DFT results

Crystal; Space group; Case; Functional; Remark; Result
TiTaNbMo6; Fmm2, #42; (110)-oriented surface, thickness t = 8.6 Å; SevenNet-0 (machine-learned potential); -; surface formation energy 2.66 J m⁻²
HfZrMoZn; F-43m, #216; (110)-oriented surface, thickness t = 9.3 Å; v2-sregTM; -; N(E) within ~0.2 eV of EF 0.913 states/eV per atom
In2GaBAs4; Pmm2, #25; substitutional sulfur impurity at the arsenic site (S_As) (next to 2 B), on 1 of 16 sublattice sites; r²SCAN; -; "a 4.067 Å; length of lattice vector b 7.915 Å; c-axis length 5.731 Å; mean distance between the dopant and its 2 nearest neighbours 2.249 Å; relative change in volume per atom 0.665 %"
Nb3SBr7; P3m1, #156; freestanding sheet, 1-layer-thick film; MACE-MPA-0+D3(BJ) (machine-learned potential); -; cleavage energy 0.32 J m⁻²
Ca2AgCu4As3; C222; Si substituting for As (4-fold site), 1 in 9; optPBE-vdW; -; N(E) within ~0.4 eV of EF 0.311 states/eV per atom
Sr3Al2Ge4; C2/m, #12; (110)-oriented surface, thickness t = 7.9 Å; r²SCAN; -; "nearest-neighbor distance averaged over all atoms 2.725 Å; separation of the film's two opposite outermost atomic planes 7.007 Å; shortest interatomic distance 2.473 Å"
YScGa2N4; P2/m, #10; neutral nitrogen antisite on the scandium site (N_Sc), 32-atom host supercell, chemical potentials taken from the elemental phases; r2SCAN+D3(BJ)+SOC; -; formation energy 7.49 eV
CaCu2O3; Pmmn, #59; substitutional palladium impurity at the copper site (Pd_Cu), on 1 of 16 sublattice sites; HSE06; -; N(E) within ~0.4 eV of EF 0.188 states/eV per atom
Rb2AgLiTe2; P-4m2, #115; -; PET-MAD-S 1.6 (machine-learned potential); -; "Voigt–Reuss–Hill shear modulus 11.64 GPa; VRH-averaged elastic modulus E 29.76 GPa; elastic stiffness constant C11 41.53 GPa; elastic stiffness constant C12 9.39 GPa; elastic stiffness constant C13 16.53 GPa; elastic stiffness constant C33 33.81 GPa"
Li2BaSiSSe3; Cm, #8; substitutional bromine impurity at the selenium site (Br_Se) (site 1 of 2), on 1 of 12 sublattice sites; SOGGA; -; ΔE_sub 0.93 eV
Ti2MoWGe4Si4; C222, #21; -; HSE06; -; "longitudinal sound speed in the polycrystalline material 6.547 km/s; polycrystalline shear wave velocity 3.974 km/s; Debye temperature from elastic wave velocities 536.5 K"
MnPdO4; P-1; -; r²SCAN; -; "a 4.365 Å; length of lattice vector b 5.412 Å; c-axis length 5.430 Å"
V5GaAl2; I4/mmm, #139; (100)-oriented surface, thickness t = 3.7 Å; LDA; -; vacuum work function 4.56 eV
Sr2Sc2O5; C2/m, #12; (010)-oriented surface, thickness t = 6.2 Å; HSE06; -; electron affinity 1.05 eV
MgSc6HfO12; C2, #5; neutral hafnium antisite on the scandium site (Hf_Sc) (site 2 of 4), calculated in a cell of 40 atoms; r2SCAN+D3(BJ)-ATM; -; "total magnetization of the cell 1 μB; maximum local spin moment 0.191 μB"
Fe3As; P63/mmc; (0001) surface, 6.3 Å film; HSE06; -; "N(E) within ~0.2 eV of EF 0.258 states/eV per atom; spin polarization ratio near the Fermi energy -63.18 %; maximum local spin moment 3.228 μB"
half-Heusler MgNiSb; F-43m, #216; substitutional cadmium impurity at the magnesium site (Cd_Mg), on 1 of 8 sublattice sites; BLYP; doubtful: it includes the strain energy of another functional's geometry; ΔE_sub 1.04 eV
WMoSSe3; P21/m, #11; -; r2SCAN+D3(BJ)-ATM; -; volume per atom 20.2 Å^3/atom
TiNbAl6; C2/m; (010) surface, 5.7 Å film; GGA-PBEsol; -; surface formation energy 2.09 J m⁻²
CoPt4Ni; P4/mmm, #123; -; GGA-PBEsol; -; "N(E) within ~0.2 eV of EF 1.234 states/eV per atom; spin polarization ratio near the Fermi energy -45.57 %; Voigt–Reuss–Hill shear modulus 108.9 GPa; VRH-averaged elastic modulus E 287.3 GPa; elastic stiffness constant C11 460.5 GPa; elastic stiffness constant C12 142.4 GPa"
Co4AgAl5; P4/mmm, #123; (110)-oriented surface, thickness t = 6.0 Å; HISS; -; N(E) within ~0.2 eV of EF 0.345 states/eV per atom
Pt2CuZn; R-3m, #166; -; r²SCAN; -; "N(E) within ~0.2 eV of EF 0.453 states/eV per atom; Fermi-surface average of vF 7.401 10⁵ m/s"
TiMoSi; P-62m, #189; (10-10)-oriented surface, thickness t = 17.8 Å; r²SCAN; -; computed band gap 0.00 eV
In7P6As; R3m, #160; substitutional sulfur impurity at the phosphorus site (S_P) (site 6 of 6), 16.7% S substitution; HSE06; -; computed occupied-unoccupied gap 0.000 eV
Ga6AlSb7; Cm, #8; neutral gallium-site vacancy (V_Ga) (site 6 of 6), calculated in a cell of 42 atoms; GGA-PBEsol; -; "average nearest-neighbor outward relaxation at the defect site -0.357 Å; maximum change in position of a host atom 0.399 Å"
Co2In3AgCu4; Amm2, #38; -; TM; -; total magnetic moment per atom 0.34 μB per atom
Tl2TeCl2Br4; C2/m, #12; (110)-oriented surface, thickness t = 11.9 Å; GGA-PBEsol; -; surface formation energy 0.03 J m⁻²
Zr2CuZn6; P-3m1, #164; (10-10)-oriented surface, thickness t = 9.3 Å; r2SCAN+SOC; -; vacuum work function 3.82 eV
monoclinic ZnMoO4; -; substitutional iron impurity at the zinc site (Fe_Zn), on 1 of 4 sublattice sites; GGA-PBEsol; -; ΔE_sub 0.98 eV
orthorhombic MnNiGe; Pnma; (010) surface, 3.6 Å film; N12; -; total magnetic moment per atom 1.31 μB per atom
GaAl5As6; P-4m2; neutral As-on-Al antisite (site 1 of 3), 48-atom cell; HSE06; -; "computed max. energy gap near EF 0.405 eV; computed occupied-unoccupied gap 0.220 eV"
BaMgS2; Pmmn, #59; (010)-oriented surface, thickness t = 12.5 Å; HSE06; -; IP 5.19 eV